polar orthorhombic (Pca21) Hf0.25Zr0.75O2 with Ga on 6.25% of the cation sites and compensating vacancies on 1.56% of the O sites, stress-free, one quasi-random Zr23Hf7Ga2O63 cell by r2SCAN+rVV10 → mean Z* of Ga 3.50 e, mean Z* of Zr 5.32 e, mean Z* of Hf 5.23 e, mean Z* of O -2.63 e